Simulation summary

r2SCAN on r2SCAN+rVV10 geometries gives a surface Mo atom (bonded to 10 Mo, and to C and Si of the adsorbate; 0.2 Å above the adsorbate-free surface's top heavy atom) beside reacted SiMe2(NMe2)2 (split into C5H15N2Si (on Mo) and CH3 (on Mo)) on pristine molybdenum (110) substrate (adsorbed at an areal density of 0.89/nm²) (remark: other products may be lower) a Mo Bader charge (ground state) of 0.26 e and an atoms-in-molecules (AIM) charge on Mo with the core vacancy present and its charge counted of -0.23 e.